| Formula | Symmetry | Functional | Result | lab value |
|---|---|---|---|---|
| LiFeO2 | P43212 | r2SCAN+U | mean atomic volume 11.5 Å³/atom | - |
| K4Sb2Br3Cl9 | P-1 | HSEsol | formation enthalpy -1.36 eV per atom | - |
| LiBiTe2 (lithium bismuth telluride) | P6_3mc | r2SCAN+rVV10 | mean atomic volume 29.3 Å³/atom | - |
| Cs3CoO3Br | P-1 | r2SCAN+U | formation enthalpy -1.54 eV per atom | - |
| Hg2Ru2O7 (mercury ruthenium oxide) | Fd-3m | r²SCAN | max. atomic moment 1.30 μB; spontaneous magnetization 0.00 T; magnetic energy difference ΔE = E_other − E_FM (lowest-energy other order) -119 meV per magnetic atom | - |
| LiNO3 | R-3c | HSE06 | calculated bandgap 5.19 eV | - |
| BOF | Pmn2_1 | r2SCAN+D4 | ρ 2.91 g/cm3 | - |
| VF3 (vanadium fluoride) | I4_132 | r2SCAN+U | ρ 2.29 g/cm3; energy above the convex hull of competing phases 130 meV per atom | VF3 (rhombohedral, R-3c): density 3360 kg/m³, or 3.36 g/cm³ |
| MnVF6 (manganese vanadium fluoride) | P-1 | r2SCAN+U | max. atomic moment 4.18 μB; spontaneous magnetization 0.66 T; magnetic energy difference ΔE = E_other − E_FM (lowest-energy other order) 0.8 meV per magnetic atom | - |
| ZnBeS2 (zinc beryllium sulfide) | I-42d | r²SCAN | ρ 3.42 g/cm3; energy above the convex hull of competing phases 12 meV per atom; energy of cohesion 3.88 eV per atom | - |
| La2RuIrC4 (lanthanum ruthenium iridium carbide) | Pc | r²SCAN | formation enthalpy -0.33 eV per atom | - |
| Li2GdGaSe4 | I-42m | r2SCAN+rVV10 | ρ 5.35 g/cm3; energy above the convex hull of competing phases 97 meV per atom; energy of cohesion 4.06 eV per atom | - |
| Ba2LaCu2AuO7 | Pmmm | r²SCAN | max. atomic moment 0.47 μB; spontaneous magnetization 0.00 T; unsigned degree of spin polarisation at E_F 0.0 %; magnetic energy difference ΔE = E_other − E_FM (lowest-energy other order) -42 meV per magnetic atom | - |
| Y2Pt3Si (yttrium platinum silicide) | P2_1/m | the learned potential PET-MAD, at its own relaxed structure and not DFT's | equilibrium volume predicted by a machine-learned interatomic potential 19.33 Å³/atom; E_f (MLIP energies, MLIP-relaxed geometries) -1.262 eV per atom; formation energy with respect to competing phases, with relaxations and energies from the same ML interatomic potential 30 meV per atom | - |
| Cs2AgAuBr6 (cesium silver gold bromide) | I4/mmm | rev-vdW-DF2 | calculated bandgap 0.35 eV | - |
| Cu2MnVS4 (copper manganese vanadium sulfide) | P-42m | r²SCAN | formation enthalpy -0.79 eV per atom | - |